DFT results

compound, symmetry, theory, remark, result
MgScCo3Ni, R3m, PET-OMat-S (machine-learned potential), -, modulus of rigidity (Hill average) 58.64 GPa; VRH Young's modulus 152.0 GPa; highest zone-center phonon frequency of the computed cell 327.1 1/cm; ΔH_mix relative to MgScNi4 (F-43m) and MgScCo4 (F-43m) 1.567 meV per atom; Poisson's ratio (Voigt–Reuss–Hill average) 0.296; polycrystalline longitudinal sound velocity 5.678 km/s
Ba2Sb2O5, P21/c, HSE06 hybrid DFT, -, "modulus of rigidity (Hill average) 23.79 GPa; VRH Young's modulus 59.00 GPa; highest zone-center phonon frequency of the computed cell 675.2 1/cm; Poisson's ratio (Voigt–Reuss–Hill average) 0.240; polycrystalline longitudinal sound velocity 3.390 km/s; speed of sound (shear waves, polycrystal) 1.982 km/s"
Ag2Sb, C2/c, SevenNet-l3i5 (machine-learned potential), doubtful: it relaxed to a cell whose proportions differ from the given one's by over 8%, "modulus of rigidity (Hill average) 5.93 GPa; VRH Young's modulus 17.30 GPa; Poisson's ratio (Voigt–Reuss–Hill average) 0.458; polycrystalline longitudinal sound velocity 2.942 km/s; speed of sound (shear waves, polycrystal) 0.819 km/s; Debye temperature from elastic constants 100.6 K"
InGaAlSb3, P3m1, PET-OMat-S (machine-learned potential), -, modulus of rigidity (Hill average) 22.32 GPa; VRH Young's modulus 56.88 GPa; elastic modulus C11 74.44 GPa; elastic modulus C12 27.17 GPa; elastic modulus C13 22.78 GPa; elastic modulus C33 84.05 GPa
HfZnCuAl, F-43m, DFT (PBEsol), -, "modulus of rigidity (Hill average) 41.44 GPa; VRH Young's modulus 112.4 GPa; elastic modulus C11 164.9 GPa; elastic modulus C12 112.5 GPa; elastic modulus C44 56.40 GPa; Drude ħω_p (rms average over x, y and z) 4.354 eV"
Sc2Ru3Ni, R-3m, PET-OMat-S (machine-learned potential), -, modulus of rigidity (Hill average) 57.22 GPa; VRH Young's modulus 155.0 GPa; elastic modulus C11 266.5 GPa; elastic modulus C12 181.5 GPa; elastic modulus C13 106.7 GPa; elastic modulus C33 281.6 GPa
Ba2Rh4Ge2AsP, Amm2, PET-OMAD-S (machine-learned potential), -, modulus of rigidity (Hill average) 41.51 GPa; VRH Young's modulus 105.4 GPa; highest zone-center phonon frequency of the computed cell 342.1 1/cm; ΔH_mix relative to BaRh2GeP (I4mm) and BaRh2GeAs (I4mm) 0.809 meV per atom; Poisson's ratio (Voigt–Reuss–Hill average) 0.269; polycrystalline longitudinal sound velocity 4.151 km/s
PbZrP2O8, P-3m1, DFT-LDA, -, modulus of rigidity (Hill average) 39.20 GPa; VRH Young's modulus 102.7 GPa; elastic modulus C11 174.8 GPa; elastic modulus C12 97.01 GPa; elastic modulus C13 47.54 GPa